Simulation summary

Q: What does HSE give for ThV4O12 [I41/acd]?
A: The calculated bandgap is 4.25 eV.

Task: estimate the r²SCAN result for Zr3PtGa3 [C2/m].
Answer: unscreened Drude plasma frequency ħω_p 2.74 eV, smallest principal Drude plasma energy ħω_p 2.26 eV, energy of the lowest plasmon mode 15.77 eV, solar absorptance αs (opaque) 46 %, visible transmittance T_vis at a film thickness of 10 nm 28 % and hyperbolic window width 0.00 eV

Q: What does r2SCAN+U give for MgNi2O4 [Cm]?
A: The mean atoms-in-molecules (AIM) charge on Mg is 1.75 e, the mean atoms-in-molecules (AIM) charge on Ni is 1.46 e and the mean atoms-in-molecules (AIM) charge on O is -1.17 e.

Task: estimate the r²SCAN result for Ti₆CS₂ [C2/m, #12].
Answer: worst-axis resistivity scaling figure of merit ρ0 × λ 26.7 ×10⁻¹⁶ Ω m²

Q: What does r2SCAN+rVV10 shifted to the HSE06 gap give for C₂H₂Cs₂N₁₀ [P2₁2₁2₁, #19]?
A: The direct optical absorption onset E_onset at 1 μm⁻¹ is 5.45 eV, the calculated onset energy in excess of the band gap Eg is 0.05 eV, the direct optical absorption onset E_onset at 10 μm⁻¹ is 5.69 eV, the 589 nm absorption coefficient due to k-conserving transitions is 0.00 per μm and the ideal solar cell efficiency for a 0.5 μm thick absorber with direct absorption only is 0.0 %.

Q: What does r²SCAN give for FeNi₂ [I4/mmm, #139]?
A: The elastic constant C11 is 361 GPa, the elastic constant C12 is 84.6 GPa, the elastic constant C13 is 162 GPa, the elastic constant C33 is 297 GPa, the elastic constant C44 is 127 GPa and the elastic constant C66 is 41.1 GPa.

Q: What does r2SCAN+U give for CeInCl₄ [C2/c, #15]?
A: The energy above the convex hull is 50 meV/atom and the density is 3.31 g cm⁻³.

Task: estimate the r2SCAN with spin–orbit coupling result for CrN [I4₁md, #109].
Answer: magneto-crystalline anisotropy energy density K_MCA 0.015 MJ/m³ and MCA energy 0.0016 meV per magnetic atom

Task: estimate the r²SCAN result for Ni₂In₉ [P2/m, #10].
Answer: worst-axis resistivity scaling figure of merit ρ0 × λ 17.3 ×10⁻¹⁶ Ω m²

Q: What does r²SCAN give for HfCrCo4 [F-43m]?
A: The magnetic moment on the hafnium atom is -0.25 μ_B, the magnetic moment on the chromium atom is 3.23 μ_B and the magnetic moment on the cobalt atom is 1.79 μ_B.

Task: estimate the r2SCAN+rVV10 result for Cs₂GaBr₅ [I4mm, #107].
Answer: me* (DOS) 0.53 m₀, Nc at 300 K 9.8e+18 cm^-3, gap to the next-higher conduction band 1.92 eV, hole effective mass mp* 2.2 m₀, mdh* 3.3 m₀ and VB effective density of states at 300 K 1.5e+20 cm^-3

Q: What does r²SCAN give for Sc₂Pt₂In₃Ge [Cm, #8]?
A: The intraband plasma frequency is 3.33 eV, the square root of the mean-square Fermi velocity is 5.91 ×10⁵ m/s, the ρλ is 27.2 ×10⁻¹⁶ Ω m², the plasma frequency along the direction where it is lowest is 2.92 eV, the maximum plasma energy ħω_p is 3.86 eV and the resistivity–mean free path product along the best axis is 21.3 ×10⁻¹⁶ Ω m².

Q: What does r²SCAN give for Pb2SiO4 [C2/c]?
A: The ΔHf is -2.05 eV atom⁻¹.
In the lab, Pb2SiO4 (phase not stated) shows a formation enthalpy of -1363.1 kJ/mol (298 K).

Q: What does r2SCAN+rVV10 shifted to the HSE06 gap give for Sr₄NpN₄ [C2/m, #12]?
A: The index of refraction at 10° to the a-axis for a wavelength of 589 nm is 1.72, the refractive index at 589 nm nearly normal to the ac plane is 2.34 and the RI at 589 nm (close to the ab-plane normal) is 2.83.

Q: What does r2SCAN+U give for MnTa₂O₆ [P-31m, #162]?
A: The magnitude of the Ta quadrupole coupling constant is 1037 MHz, the highest NQR transition frequency for Ta is 222 MHz, the principal component of the electric field gradient at the oxygen site is 2.42 ×10²¹ V/m², the EFG asymmetry parameter η at the O site is 0.46, the magnitude of the O quadrupole coupling constant is 1.50 MHz and the highest NQR transition frequency for O is 0.433 MHz.

Task: estimate the r2SCAN+rVV10 result for CaIn₂SnBi₂ [Pmc2₁, #26].
Answer: density of states at the Fermi level with spin-orbit coupling 0.42 per eV per atom

Task: estimate the HSE result for Ni₂V₂O₇ [C2/m, #12].
Answer: size of the largest magnetic moment inside any nickel atomic sphere 1.72 μ_B

Task: estimate the r²SCAN result for Ru4AuAl5 [P4/mmm].
Answer: mean atoms-in-molecules (AIM) charge on Ru -2.19 e, mean atoms-in-molecules (AIM) charge on Au -1.48 e and mean atoms-in-molecules (AIM) charge on Al 2.05 e

Task: estimate the r2SCAN+U result for La2CoIrO6 [P21/c].
Answer: average Bader volume of La 17.4 Å³, average Bader volume of Co 8.6 Å³, average Bader volume of Ir 12.0 Å³ and average Bader volume of O 11.7 Å³

Task: estimate the r²SCAN result for LiRhF₆ [R-3, #148].
Answer: principal component of the electric field gradient at the fluorine site 18.3 ×10²¹ V/m² and EFG asymmetry parameter η at the F site 0.46

Q: What does r²SCAN give for MgIr₄Zn₂Sn [P4/mmm, #123]?
A: The 5p orbital population per Sn atom (occupied states) is 2.9 and the centre of gravity of the occupied Sn 5p states with respect to the Fermi energy is -4.89 eV.

Task: estimate the r²SCAN result for TiTaFe₂ [P4/mmm, #123].
Answer: 3d orbital population per Ti atom (occupied states) 2.9, centre of gravity of the occupied Ti 3d states with respect to the Fermi energy -2.08 eV, 5d orbital population per Ta atom (occupied states) 4.1, centre of gravity of the occupied Ta 5d states with respect to the Fermi energy -2.91 eV, 3d orbital population per Fe atom (occupied states) 6.9 and centre of gravity of the occupied Fe 3d states with respect to the Fermi energy -2.03 eV

Task: estimate the r²SCAN result for ZrVMn [Imma, #74].
Answer: net magnetization 0.09 μ_B/atom

Q: What does r2SCAN+rVV10 give for CeScBr₅ [P2₁/m, #11]?
A: The atomic volume is 28.5 Å3/atom.

Task: estimate the r²SCAN result for Y₃CoAg [P-1, #2].
Answer: worst-axis resistivity scaling figure of merit ρ0 × λ 42.0 ×10⁻¹⁶ Ω m²

Task: estimate the r²SCAN result for Pd₄Au₂Al [P1, #1].
Answer: intraband plasma frequency 4.55 eV, square root of the mean-square Fermi velocity 6.05 ×10⁵ m/s, ρλ 15.3 ×10⁻¹⁶ Ω m², plasma frequency along the direction where it is lowest 4.15 eV, maximum plasma energy ħω_p 4.80 eV and resistivity–mean free path product along the best axis 13.9 ×10⁻¹⁶ Ω m²

Q: What does r²SCAN give for SrPt₂GeSi [P4/nmm, #129]?
A: The electronic DOS at the Fermi energy is 0.41 per eV per atom.

Q: What does r²SCAN give for AgPb(SeO3)2 [C2/c]?
A: The ΔHf is -0.82 eV atom⁻¹.

Task: estimate the HSE result for RbBeTiTe₃ [P2₁/m, #11].
Answer: calculated bandgap 0.81 eV

Q: What does r²SCAN give for CaZn₂Ge₂ [P4/nmm, #129]?
A: The mean atoms-in-molecules (AIM) charge on Ca is 1.42 e, the mean atoms-in-molecules (AIM) charge on Zn is 0.07 e and the mean atoms-in-molecules (AIM) charge on Ge is -0.78 e.

Task: estimate the r2SCAN+rVV10 result for C10H8F3NO [P-1].
Answer: ratio of bulk to shear moduli (K/G) 2.47, longitudinal speed of sound 3.33 km/s, transverse sound velocity 1.71 km/s, average sound speed v_avg 1.91 km/s, TD 271 K and minimum lattice contribution to the thermal conductivity 0.85 W m-1 K-1

Q: What does r2SCAN+rVV10 give for HgIn₂Bi [Fm-3m, #225]?
A: The 5d orbital population per Hg atom (occupied states) is 9.9, the centre of gravity of the occupied Hg 5d states with respect to the Fermi energy is -7.34 eV, the 5s orbital population per In atom (occupied states) is 1.6, the centre of gravity of the occupied In 5s states with respect to the Fermi energy is -4.48 eV, the 5p orbital population per In atom (occupied states) is 1.7 and the 6s orbital population per Bi atom (occupied states) is 1.8.